First-principles data

compound & space group & functional & remark & conduction-band effective mass [m_0] \\
\hline
CB$_4$Cl$_6$O & R3m, #160 & HSE06+D3 & doubtful: the result may have an error that comes from the set-up or the analysis & 2.53 \\